DFT results

| crystal | symmetry | method | result |
|---|---|---|---|
| PbCo3(CO3)4 | R32, no. 155 | r2SCAN+U | hole effective mass mh* in the (001) plane 2.9 m_0; hole eff. mass (c direction) 8.6 m_0 |
| La2Y3S4 | C2/m, no. 12 | r²SCAN | average Bader volume per La atom 27.7 Å^3; average Bader volume per Y atom 19.3 Å^3; average Bader volume per S atom 27.2 Å^3 |
| Ag2TcBr6 | R-3, no. 148 | r2SCAN+rVV10 | silver 4d occupation number per atom 9.9; barycentre of the filled part of the Ag 4d band referenced to the valence band edge Ev -2.05 eV; technetium 4d occupation number per atom 5.3; barycentre of the filled part of the Tc 4d band referenced to the valence band edge Ev -3.15 eV; bromine 4p occupation number per atom 5.3; barycentre of the filled part of the Br 4p band referenced to the valence band edge Ev -2.54 eV |
| Ca3Ga2P4 | C2/c, no. 15 | r²SCAN | Pugh ratio (K/G) 1.64; longitudinal sound velocity 5.88 km/s; transverse wave speed cT 3.41 km/s; mean acoustic wave velocity 3.79 km/s; Debye temperature TD 401 K; minimum lattice thermal conductivity 0.89 W/mK |
| Ca4InGe3 | Pmm2, no. 25 | r²SCAN | enthalpy of formation -0.7 eV atom⁻¹ |
| Pb3WO6 | P2_1/c, no. 14 | r2SCAN+rVV10 | mean Bader effective charge QB of Pb 1.35 e; mean Bader effective charge QB of W 3.07 e; mean Bader effective charge QB of O -1.19 e |
| Tl2HgF4 | Cmmm, no. 65 | r²SCAN | thallium 6s occupation number per atom 1.8; barycentre of the filled part of the Tl 6s band referenced to the valence band edge Ev -2.74 eV; thallium 6p occupation number per atom 0.5; barycentre of the filled part of the Tl 6p band referenced to the valence band edge Ev -3.27 eV; mercury 5d occupation number per atom 9.9; barycentre of the filled part of the Hg 5d band referenced to the valence band edge Ev -4.84 eV |
| Ca2Cu2Ag | P4/mbm, no. 127 | r²SCAN | plasma energy 4.63 eV; root mean square (RMS) electron velocity on the Fermi surface 6.49 ×10⁵ m/s; ρλ 16.1 ×10⁻¹⁶ Ω m²; smallest intraband plasma frequency 4.61 eV; highest plasma frequency ωp in any direction 4.67 eV; figure of merit ρλ along the optimal transport axis 15.9 ×10⁻¹⁶ Ω m² |
| Sr3GaSb3 | P2_1/c, no. 14 | r2SCAN+rVV10 | E(VB) − E(VB−1) 0.02 eV |
| PdAg2Zn3 | Cmmm, no. 65 | r²SCAN | enthalpy of formation -0.2 eV atom⁻¹ |
| Sc5Ni4Si6 | Immm | r²SCAN | resistivity–mean free path product along the worst axis 79.7 ×10⁻¹⁶ Ω m² |
| Rb4Fe2O5 | C2/c, no. 15 | r2SCAN+U | m*_DOS (electrons) 0.76 m_0; effective conduction band density of states (300 K) 1.7e+19 cm^-3; energy distance to the next-lowest conduction band with the same spin orientation 0.25 eV; mh* 18 m_0; valence-band density-of-states effective mass 13 m_0; Nv at 300 K 1.2e+21 cm^-3 |
| Na3Hg2RhO6 | C2/m | r²SCAN | magnetic moment per atom 0.0 μB per atom |
| La2NiGa4Sn2 | I4/mmm, no. 139 | r²SCAN | plasma energy 3.83 eV; root mean square (RMS) electron velocity on the Fermi surface 4.94 ×10⁵ m/s; ρλ 18.1 ×10⁻¹⁶ Ω m²; smallest intraband plasma frequency 3.72 eV; highest plasma frequency ωp in any direction 3.88 eV; figure of merit ρλ along the optimal transport axis 17.9 ×10⁻¹⁶ Ω m² |
| Fe2Pt | Fd-3m, no. 227 | r²SCAN | plasma energy 5.50 eV; root mean square (RMS) electron velocity on the Fermi surface 5.68 ×10⁵ m/s; ρλ 10.6 ×10⁻¹⁶ Ω m²; transport spin polarization Pt 45 % |
| Ra2FePuO6 | Fm-3m, no. 225 | HSE06 | largest magnitude of the magnetisation integrated over one Fe-centred atomic sphere 4.04 μB; largest magnitude of the magnetisation integrated over one Pu-centred atomic sphere 3.02 μB |
| TiFe2Ni | P4/mmm, no. 123 | r²SCAN | imaginary part of the interband dielectric function at 3 eV 21; imaginary part of the interband dielectric function at 5 eV 8.9 |
| Sr3ZnRu2O9 | P2_1/c, no. 14 | r²SCAN | magnetic moment per atom 0.0 μB per atom |
| Tl5Mg3Br12 | P-62m | r2SCAN+rVV10 | wavelength at the reflectance minimum 740 nm; reflectance at the dip 7 % |
| Ba7H12F2 | P-6, no. 174 | r²SCAN | electron effective mass in the ab plane 2.4 m_0; me*[001] 0.77 m_0 |
| C7H7Cl2CuN7 | P-1, no. 2 | r2SCAN+rVV10 shifted to the HSE06 gap | long-wavelength refractive index 1.78; high-frequency dielectric constant 3.15; 589 nm refractive index 1.82; birefringence Δn at long wavelengths 0.260; optical birefringence at 589 nm 0.271; reciprocal dispersive power 20 |
| C4H9NO | P2_1/c, no. 14 | r2SCAN+rVV10 | shear modulus 6.8 GPa; E-modulus 17.2 GPa; Poisson's ratio ν 0.27; calculated density 1.22 g/cc; B 11.4 GPa; universal anisotropy index A^U 2.5 |
| CsNaHfF6 | P-31c, no. 163 | r2SCAN with spin–orbit coupling | r2SCAN band gap with spin-orbit coupling 7.74 eV |
| Pd2InGe | P2_1/m, no. 11 | r²SCAN | g(EF) 0.40 per eV per atom |